Computed values

1. RhNiCu₂ (I4̄m2), (100) surface, slab thickness = 3.6 Å: DFT-r2SCAN (remark: doubtful) surface energy 2.00 J/m2
2. dirubidium tetrachlorochromate (I4/mmm), (001) surface, slab thickness = 7.9 Å: TM net moment 0.57 μB/atom
3. Sb₂AsS₂ (C2/m), Fe_Sb defect (3-fold site), on 1 of 12 sublattice sites: rVV10 net spin moment of the cell 1.007 μB, largest spin moment on one atom 1.259 μB
4. ordered TiS₀.₅Te₁.₅ (Pm): r²SCAN+D3(BJ) lattice constant a 6.358 Å, lattice constant b 3.674 Å, lattice constant c 6.551 Å
5. strontium orthosilicate (Fddd), (010) surface, slab thickness = 12.7 Å: DFT-HSE06 electron affinity 1.99 eV
6. Zn₂Al₇ (P3̄1m), (101̄0) surface, slab thickness = 16.9 Å: HISS work function 4.06 eV
7. Nb₃Mo₁₃ (Pm3̄m): DFT-HSE06 density of states within about 0.4 eV of the Fermi level 0.387 states/eV per atom
8. ordered Mg₀.₄Cd₀.₂Zn₀.₄Te (I4̄m2), (100) surface, slab thickness = 4.4 Å: DFT-PBEsol calculated band gap 2.17 eV
9. Mo₃Co₃Al₂ (R32): DFT-PBEsol elastic constant C33 337.0 GPa, elastic constant C44 68.70 GPa, Poisson's ratio (Hill average) 0.373, longitudinal speed of sound in a polycrystal 6.015 km/s, transverse speed of sound in a polycrystal 2.703 km/s, elastic Debye temperature 385.2 K
10. Pb₃SnS₄ (Pmm2): DFT-HSE06 calculated gap between filled and empty levels 0.124 eV
11. CoNiCu₆ (R3m), (112̄0) surface, slab thickness = 3.7 Å: DFT-r2SCAN density of states within about 0.2 eV of the Fermi level 0.451 states/eV per atom, spin polarisation near the Fermi level -27.84 %, largest spin moment on one atom 2.095 μB
12. ordered GeS₀.₅Te₀.₅ (P2₁/m), (110) surface, slab thickness = 6.6 Å: DFT-r2SCAN ionization energy 5.23 eV